[r²SCAN (VASP)] GaAs (space group F-43m), Sn on Ga's site at the intrinsic stacking fault on (111), charge +1: Bader charge of Sn (on the site nearest the fault plane) = 0.8 e, shortest Sn-As distance (on the site nearest the fault plane) = 2.602 Å, displacement of Sn off its site (on the site nearest the fault plane) = 0.00 Å, Bader charge of Sn (far from the fault) = 0.8 e, shortest Sn-As distance (far from the fault) = 2.599 Å, displacement of Sn off its site (far from the fault) = 0.00 Å
[r²SCAN] cubic Cu (space group Fm-3m), (110) cleavage with Sn replacing Cu atoms at the fracture plane, 2.77 Sn per nm² or 1 per 4 primitive cells of the plane, neutral cell, cut between atomic planes 1.26 Å apart, with Sn in the crystal before cleaving: Bader charge of Sn = 0.37 e, shortest Sn-Cu distance = 2.585 Å, expansion normal to the sheet = 0.19 Å
[r²SCAN] additional Sn atom in F-doped silica glass (SiOF) with 7% F, charge +1, mean over cells (remark: the glass is a bond-switching model): Bader charge of Sn (at the start of migration) = 0.89 e, net spin moment (at the start of migration) = 1 μB, distance from Sn to its nearest atom (at the start of migration) = 2.48 Å, strain energy of the glass (at the start of migration) = 0.42 eV
[r²SCAN on r²SCAN+rVV10 geometries] Si0.5Ge0.5(100)-2×1 with 1 ML of H (one on every dimer atom), Sn atom (in C6H18N3Sn; bonded to 3 N, and to Ge of the surface) of reacted Sn(NMe2)4 (split into C6H18N3Sn (on Ge) and C2H6N (on Si)), coverage 0.82 per nm² (remark: one random arrangement of the alloy; other products may be lower): Bader charge of Sn (ground state) = 1.64 e, Bader charge of Sn (with the core hole, counting its charge) = 1.72 e, adsorbate's gain of Bader electrons with the core hole (which overstates the charge transfer) = 0.48